1. clean Si0.5Ge0.5(001)-2×1, band of the antisymmetric deformation of GeH3 bonded to Si (2 modes per cell) at the reacting site after the step GeH4(g) → GeH3* + H* (at the two atoms of one dimer (bare Si and bare Si)), supercell cross-section 2.5 nm²: rev-vdW-DF2 (remark: not checked against measurements; the product may have lower forms) surface-normal component of the infrared intensity per cell 1.9 km/mol
2. glassy In2O3, O atom (neighbours In at 2.15 Å (which has 5 O), In at 2.15 Å (5 O), In at 2.18 Å (5 O), In at 2.41 Å (5 O)), quenched structure 2, no defects, broadening of 1 eV, energy axis shifted so the ZnO peak matches experiment: r2SCAN with a full core hole (remark: such values missed their lab check; a learned potential made the glass) O K-edge onset energy (σ = 0.25 Mb) 531.25 eV, center of gravity of the O K-edge absorption from 528 to 548 eV 538.55 eV, energy position of peak 1 of 3 in the O K-edge X-ray absorption near-edge structure 532.8 eV, O K-edge absorption peak energy (2nd of 3 peaks) 537.9 eV, energy of the 3rd of 3 absorption maxima at the oxygen K edge 544.4 eV
3. a regular Si-O bond near the interface of orthorhombic Hf0.5Zr0.5O2(100) on amorphous SiO2, 0.6 Å into the amorphous SiO2 from interface 1, total charge 0, reaction: among the atoms of Si-O + HF, a step that breaks Hf-O, Hf-O, Si-O, Si-F and O-H and forms Hf-O, Hf-O, Si-F, Si-O and O-H: r2SCAN (remark: one path at one site in one model; may include a change elsewhere in the stack; not checked against measurements) energy of the initial state with respect to the neutral site plus free HF -1.05 eV, EFS relative to neutral site + HF(g) 0.88 eV
4. gas-phase reaction SeCl(OH) → SeCl + OH: a collision-limit estimate on r2SCAN-D4//PBE0-D3(BJ) (remark: not checked against measurements) log10 k∞ (s⁻¹), upper bound, 200 °C -12.5, log10 k∞ (s⁻¹), upper bound, 300 °C -7.4, log10 k∞ (s⁻¹), upper bound, 400 °C -3.8
5. I-transfer step from adsorbed SiI2CH3 to the Cu(111) surface, SiI2CH3* → SiICH3* + I*: r2SCAN+rVV10//rev-vdW-DF2 (remark: not checked against measurements) ΔE_rxn (species adsorbed separately) 0.66 eV
6. InGaZnO4 (indium gallium zinc oxide) (P2/m), iron on the gallium site (Fe_Ga), cation-ordered supercell, global-minimum configuration found per charge state: DD-r2SCAN (remark: the supercell may bias an open shell's anisotropy; not checked against measurements) dE_f/dε for biaxial strain in the (001) plane, tension positive, q = 0 -17 meV/%, dE_f/dε (uniaxial stress ∥ [100], tensile ε > 0, q = 0) 0 meV/%
7. Ta ad-cluster of 5 atoms on a freestanding MoS2 sheet one layer thick, lacking one in 16 of its top S atoms, minimum-energy configuration found, non-reacted with the surface: rev-vdW-DF2 (remark: the same calculation in r2SCAN+rVV10 missed its lab check; each separated part has a vacancy of its own; rests on an intact structure that is metastable against reacting with the surface) energy gain per atom on clustering of isolated adatoms (positive if clustering is favorable) -0.15 eV, E_detach (one atom to an isolated adatom) 0.00 eV, splitting energy into 3-atom + 2-atom adsorbed clusters 1.09 eV
8. antiparallel bilayer of BN with its upper layer shifted 7/12 of the cell's long diagonal from Ab Ac stacking, sites lettered from the bottom, anions in capitals, Ab Ba is at 1/3: r2SCAN+rVV10 (remark: not checked against measurements) energy relative to Ab Ba stacking 5.20 meV per unit cell, vertical distance between the nearest atomic planes of adjacent layers 3.344 Å
9. bare Mo(110) slab, reaction [CH3O3S]* + Mo(CO)6 → [CH3O3S]Mo(CO)5* + CO at a full inhibitor layer of methanesulfonic acid (bound by MeSO3H → CH3SO3* + ½ H2; 5.9 per nm²), in-plane cell area 1.54 nm², pressure of the gas 10 Pa: transition-state theory on rev-vdW-DF2//r2SCAN+rVV10 (remark: not checked against measurements; with estimated vibrations) kB T² d ln k/dT for the reaction from the adsorbed state at 250 °C 1.29 eV, lg(k/s⁻¹) for the reaction starting from the adsorbed state, 250 °C -3.5, log10 of the rate constant of the reverse reaction in s⁻¹ at 250 °C 5.4, lg of the reactive collision probability at the surface at 250 °C -17.3
10. Σ19 (532)[-111] symmetric tilt grain boundary in bcc Nb: r2SCAN + Landauer transport (remark: this method missed its lab check; may depend on the cell's size) area-specific resistance 0.589 fΩ m², mean electron reflection probability 52.5 %, Landauer–Büttiker conductance per unit area 0.8926 ×10¹⁵ S/m²
11. heavily bismuth-doped 3C-SiC (F-43m) with 1.56% carbon-site substitution (7.6×10²⁰ cm⁻³), non-SOC calculation, ordered array of neutral impurities, host at its undoped r2SCAN lattice constants: TASK on r2SCAN geometries (remark: not checked against measurements; the valence band edge is ill-defined) calculated mean energy of the Bi p level in the gap (above the valence band edge) 0.29 eV, calculated bottom of the Bi p level in the gap (above the valence band edge) -0.22 eV, calculated top of the Bi p level in the gap (above the valence band edge) 0.59 eV, occupancy of the Bi p level in the band gap 100 %, share on Bi of the Bi p level in the gap 27 %
12. Gd-substituted wurtzite GaN (33.3% cation-site substitution), (0001) film, -3% biaxial strain, one Ga32Gd16N48 SQS, single-domain: r2SCAN+rVV10 (remark: not checked against measurements) elastic tensor component C11 222 GPa, elastic tensor component C12 124 GPa, elastic tensor component C13 123 GPa, elastic tensor component C33 272 GPa, elastic tensor component C44 35 GPa
13. process SiI2(g) + e⁻ → SiI(g) + I⁺(g) + 2e⁻: ωB97M-V//ωB97X-D3(BJ) (remark: not checked against measurements) 0 K thermochemical threshold energy 13.14 eV
14. GaN (gallium mononitride) (P63mc), wurtzite-type, equal biaxial tensile strain parallel to (11-20), out-of-plane lattice parameter optimized: r2SCAN (remark: past the first instability in r2SCAN) ΔV/V0 at 14% biaxial strain 24.8 %, ΔV/V0 at 16% biaxial strain 29.3 %, ΔV/V0 at 18% biaxial strain 33.9 %
15. acetylacetone (enol) adsorbed on bare α-MoO3(010), coverage 0.77 per nm², intact: ωB97M-V//r2SCAN+rVV10 adsorption energy (negative if bound) -0.46 eV
16. wurtzite AlN with Mg on 8.33% of the cation sites and Zr on 8.33% of the cation sites, (0001) film at -1% biaxial strain, one quasi-random Al40Mg4Zr4N48 cell, single domain: r2SCAN (remark: not checked against measurements) elastic tensor component C11 367 GPa, elastic tensor component C12 151 GPa, elastic tensor component C13 115 GPa, elastic tensor component C33 331 GPa, elastic tensor component C44 103 GPa
17. amorphous SiO2 with 4.1 OH/nm², reaction [C4H12NSi]* + Ru(PhEt)(Et-chd) → [C4H12NSi]Ru(PhEt)* + Et-chd (Ru(PhEt)(Et-chd) = (1-ethyl-1,4-cyclohexadiene)(ethylbenzene)ruthenium) at a full inhibitor layer of bis(dimethylamino)dimethylsilane (bound by SiMe2(NMe2)2 + H* → SiC4H12N* + C2H7N; 2.1 per nm²), less one molecule per cell,, simulation cell cross-section 1.45 nm²: HSE06-D3(BJ)//r2SCAN+rVV10 (remark: not checked against measurements; a spectator ligand has slipped on or left its metal; from a constrained structure, not a true saddle; one patch of a glass that a learned potential made; the reference layer relaxed to a lower form; the slab has a lower form; the true top may be higher) ETS − E(separated reactants) 2.52 eV, Ea from the adsorbed state 3.66 eV
18. wurtzite AlN (P63mc), Ge on Al's site next to interstitial N, charge -2: r2SCAN (remark: such values missed their lab check) initial-state N 1s core-level shift ΔEB with respect to the perfect crystal for the atom at 3.6 Å from the defect centre -0.51 eV, initial-state N 1s core-level shift (CLS) in binding energy vs. pristine bulk, mean over 2 atoms 4.4 Å from the defect centre -1.58 eV, initial-state N 1s core-level shift ΔEB with respect to the perfect crystal for the atom at 5.0 Å from the defect centre -1.52 eV
19. Ta (elemental tantalum) (Im-3m), nickel on the tantalum sublattice at the γus configuration for (110) slip by 1/2[1-11]: r2SCAN (remark: not checked against measurements) segregation energy at the site closest to the fault plane (negative = bound) -0.106 eV, change in fault energy per 1% of sites, estimated for a dilute random solid solution -0.8 mJ/m²
20. F⁻-induced Si–Si bond scission in the silicon model cluster Si(OH)2F–SiH3 in water, associative pathway, 3 additional explicit waters, etchant concentration 1 mol/L: r2SCAN-D4/SMD//B3LYP-D4 (remark: this method missed its lab check; the change with temperature is unreliable) per-bond log10 TST rate (rate in s⁻¹) for 1 M etchant at T = 80 °C 4.2
21. SiH2Cl2 adsorbate on NH2/NH-terminated β-Si3N4(0001) (6.0 NH2 nm⁻², 6.0 NH nm⁻²), undissociated, 0.67 molecules/nm²: rev-vdW-DF2//r2SCAN+rVV10 (remark: not checked against measurements) adsorption energy (negative if bound) -0.46 eV
22. hydroxylated β-Ga2O3(010), with 5.8 terminal OH and 5.8 bridging OH per nm², N atom (in C6H18HfN3; bonded to 2 C and Hf, and to Ga of the surface) of the adsorbed product of the step O-H* + Hf(NMe2)4 → O-Hf(NMe2)3* + HNMe2, coverage 0.73 per nm²: r2SCAN ΔSCF on r2SCAN+rVV10 geometries (remark: not checked against measurements; the product may have lower forms) N 1s ΔBE (ref.: N bound to 2 C and 1 Hf in gaseous Hf[N(CH3)2]4) -0.28 eV, initial-state N 1s CLS vs N bonded to 2 C and Hf in Hf(NMe2)4(g) 0.78 eV, screening component of ΔEB(N 1s) vs. N bound to 2 C and Hf in TDMAH vapor -1.06 eV
23. the aqueous cleavage of the Ge-H bond of Ge(SiH3)3-H (a cluster model of SiGe) by HF, 3 further explicit waters, etchant at 1 mol/L, direct path with no adduct: PBE0-D3(BJ)/SMD//B3LYP-D4 (remark: this method missed its lab check; the change with temperature is unreliable; ωB97M-V's barriers for Ge and SiGe are far above those from measured etch rates) per-bond log10 TST rate (rate in s⁻¹) for 1 M etchant at T = 80 °C -10.0
24. ZB indium monophosphide, hydrogen interstitial (H_i), 1E20 defects/cc, defect charge -1, free-carrier scattering off: r2SCAN + T-matrix and Boltzmann transport (remark: this method missed its lab check on dopants that give free carriers; the defect's scattering is probably a little low; rough, as an atom is too loosely held to be harmonic) mean defect-induced phonon scattering rate at 0.5 THz 2.5 ns⁻¹, mean defect-induced phonon scattering rate at 1 THz 100 ns⁻¹, mean defect-induced phonon scattering rate at 1.5 THz 24 ns⁻¹, mean defect-induced phonon scattering rate at 2 THz 48 ns⁻¹, mean defect-induced phonon scattering rate at 3 THz 30 ns⁻¹
25. otherwise H-covered 4H-SiC(0001), reaction NH3(g) → NH2* + H* (dissociative adsorption) at two neighbouring top atoms (bare Si and bare Si), periodic surface cell, 0.98 nm²: rev-vdW-DF2//r2SCAN+rVV10 (remark: not checked against measurements; its electronic state is in doubt) ΔE_ads before reaction (negative if bound) -1.85 eV, reaction energy from separated reactants to product -3.60 eV
26. breaking of the Si-N bond by OH⁻(aq) in SiN_x modeled as the cluster Si(OH)3-N(SiH3)2, associative pathway, 3 additional explicit waters, etchant concentration 1 mol/L: LC-ωPBE-D3(BJ)/SMD//B3LYP-D4 (remark: this method missed its lab check; the change with temperature is unreliable; ωB97M-V's Si-N barriers are far below those from measured etch rates) per-bond log10 TST rate (rate in s⁻¹) for 1 M etchant at T = 80 °C 1.1
27. missing O atom near the interface of amorphous SiO2 with amorphous InGaZnO4, atomistic model 2, 5.4 Å into the amorphous SiO2 from interface 1, total charge 0, reaction: Si-Si + NH3 → Si-NH2 + H-Si: RPBE (remark: one path at one site in one model; not checked against measurements) forward barrier height 2.21 eV, reverse barrier 1.67 eV, energy of the final state relative to the initial state 0.54 eV
28. bond breaking in a free BiH molecule to give neutral Bi and H atoms: r2SCAN-D4//ωB97X-D3(BJ) (remark: not checked against measurements) ΔE_diss(0 K) 2.22 eV
29. gaseous CH3NHCHCH3: ωB97M-V//ωB97X-D3(BJ) (remark: not checked against measurements) IP_ad 5.29 eV
30. the second intermediate in the aqueous cleavage of the Si-O bond of Si(OSiH3)2F-OSiH3 (a cluster model of SiO2) by water (helped by H2SO4), 3 further explicit waters, etchant at 1 mol/L, its parts already together, associative path; at this point: adduct: ωB97M-V/SMD//B3LYP-D4 Si-O WBO (bond to leaving group) 0.35, IAO-derived charge of the silicon center 1.93 e, q_IAO(leaving O) -0.84 e
31. H-covered Si(001)-2×1, gain peak (mostly the antisymmetric B-H stretch of BH2 bonded to Ge and Si) in the infrared difference spectrum (after less before, reacting groups only, field normal to the surface, 20 cm-1 line width) of the step BH3(g) + H* → BH2* + H2(g) (at a surface Ge atom next to Si), 2.4 nm² cell: r2SCAN+rVV10 (remark: the product may have lower forms) wave number (harmonic) 2661 1/cm
32. Y-substituted wurtzite AlN (33.3% cation-site substitution), (0001) growth plane, 0% biaxial strain, disorder represented by a single quasi-random Al32Y16N48 supercell: r2SCAN+rVV10 (remark: not checked against measurements) stiffened longitudinal acoustic velocity along c 8.03 km/s